Computed values

formula & symmetry & functional & resistivity at 300 K [μΩ cm] \\
\hline
CuIr & #123 & r2SCAN meta-GGA & 16 \\